intermetallic Sr4Mg3Al (#123), (110) facet, 14.3 Å film
functional: DFT-PBEsol
surface energy γ: 0.57 J/m2

H2V2O5 (#12), (100) facet, 11.9 Å film
functional: r²SCAN+D3(BJ)
density of electronic states g(E) within roughly 0.2 eV on either side of the Fermi level: 0.396 states/eV per atom
spin polarization around the Fermi energy: 100 %
highest spin moment of any atom: 1.167 μB

TiPd2 (I4/mmm), (001) surface, 4.3 Å film
functional: BEEF-vdW
remark: doubtful: it includes the strain energy of another functional's geometry
surface energy γ: 1.50 J/m2

calcium palladium germanide (CaPd3Ge2) (#194)
functional: DFT-r2SCAN
lattice parameter a: 4.343 Å
c-axis lattice parameter: 13.15 Å